DFT results

α-quartz SiO2 [P3221] by DFT-PBE => total-energy difference E − E_C2221 7.21 meV/atom